Calculated properties

Crystal	Symmetry	Case	Functional	Remark	E_f [eV]
MgPb₂S₂Se	I4/mmm	neutral interstitial lead (Pbᵢ), 30-atom simulation cell, with respect to the elemental phases	PET-OMat-S (machine-learned potential)	-	2.31
ordered Sn₀.₅Ge₀.₂₅Si₀.₂₅	Pm	neutral tin vacancy (V_Sn) (site 3 of 6), 24-atom simulation cell, with respect to the elemental phases	PET-OMat-S (machine-learned potential)	-	1.45
intermetallic Rh₃Cu₅	R3̄m	neutral copper vacancy (V_Cu) (site 3 of 3), 32-site supercell, μ_Rh at the Rh-rich limit	r²SCAN	-	1.33
SrIr4Zn8	C2/m	neutral Ir vacancy, 26-atom cell, from the pure elements	GGA-PBEsol	-	1.44
tavorite LiFeSO₄F	P1̄	neutral iron vacancy (V_Fe) (site 1 of 2), 32-atom simulation cell, with respect to the elemental phases	GGA-PBEsol	-	-0.25
ordered In₀.₂Ga₀.₈P₀.₈As₀.₂	R3m	neutral antisite arsenic on the gallium sublattice (As_Ga) (site 4 of 4), 30-atom simulation cell, with respect to the elemental phases	GGA-PBEsol	-	2.23
LaRu₂GeSi	I4mm	neutral lanthanum vacancy (V_La), 25-atom simulation cell, with respect to the elemental phases	r²SCAN+SOC	doubtful: it includes the strain energy of another functional's geometry	5.03
lithium calcium uranium fluoride LiCaUF₈	I4̄	neutral helium at an interstitial site (Heᵢ), 33-atom simulation cell, with respect to the elemental phases	r²SCAN	doubtful: it includes the strain energy of another functional's geometry	0.43
Sc₅Sb₄Se	Immm	neutral interstitial antimony (Sbᵢ), 30-atom simulation cell, with respect to the elemental phases	r²SCAN	-	3.34
PbCd₂STe₂	P3m1	neutral sulfur vacancy (V_S), 24-atom simulation cell, with respect to the elemental phases	r²SCAN+rVV10	doubtful: it relaxed to a cell whose proportions differ from the given one's by over 8%	2.08
intermetallic MgWPt₂	P4/mmm	neutral platinum vacancy (V_Pt), 32-atom simulation cell, with respect to the elemental phases	GGA-PBEsol	-	3.05
ordered ScSe₀.₈S₀.₂	I4/m	neutral antisite sulfur on the selenium sublattice (S_Se), 30-atom simulation cell, with respect to the elemental phases	PET-MAD-S 1.6 (machine-learned potential)	-	-0.63
intermetallic ZrIn₆	Fm3̄m	neutral antisite indium on the zirconium sublattice (In_Zr), 28-site supercell, μ_In at the In-rich limit	GGA-PBEsol	-	1.24
Pt2Cu4Al9	R3	neutral Al vacancy (site 5 of 5), 30-atom cell, from the pure elements	HSE	doubtful: it includes the strain energy of another functional's geometry	1.30
TiSn₃S₇Se	R3m	neutral tin vacancy (V_Sn), 24-atom simulation cell, with respect to the elemental phases	HSE	doubtful: it includes the strain energy of another functional's geometry	1.94
O3-LiMoO₂	-	neutral lithium vacancy (V_Li), 28-atom simulation cell, with respect to the elemental phases	GGA-PBEsol	doubtful: a reported test of magnetic order or of stability may not show what is said of it	1.99
In₂GeSTe₂	P3m1	neutral antisite tellurium on the sulfur sublattice (Te_S), 24-atom simulation cell, with respect to the elemental phases	PET-OMat-S (machine-learned potential)	-	0.27
intermetallic CoAl₂	P4/mmm	neutral cobalt vacancy (V_Co), 24-site supercell, μ_Al at the Al-rich limit	r²SCAN+rVV10	-	0.91
Ga₅AlAs₃Sb₃	P3m1	neutral antisite aluminum on the antimony sublattice (Al_Sb) (next to 1 Al and 3 Ga), 48-atom simulation cell, with respect to the elemental phases	GGA-PBEsol	doubtful	1.29
strontium nickel tin germanide SrNiSn₂Ge	I4mm	neutral germanium vacancy (V_Ge), 25-atom simulation cell, with respect to the elemental phases	AM05	doubtful: it includes the strain energy of another functional's geometry	1.61
ordered Mg₀.₂Cd₀.₈S₀.₆Se₀.₄	P1	neutral selenium vacancy (V_Se) (next to 3 Cd and 1 Mg), 30-atom simulation cell, with respect to the elemental phases	r²SCAN+D3(BJ)	doubtful: it includes the strain energy of another functional's geometry	3.32
intermetallic Ta₅W₆Mo	Immm	neutral antisite tantalum on the tungsten sublattice (Ta_W) (next to 1 Mo and 7 Ta), 24-atom simulation cell, with respect to the elemental phases	r²SCAN+rVV10	-	0.22
ordered In₀.₈Ga₀.₂P	I4̄	neutral antisite phosphorus on the indium sublattice (P_In), 30-atom simulation cell, with respect to the elemental phases	r²SCAN	-	2.85
ordered CdS₀.₇₅Se₀.₂₅	Pm	neutral selenium vacancy (V_Se), 32-atom simulation cell, with respect to the elemental phases	HSE	-	2.93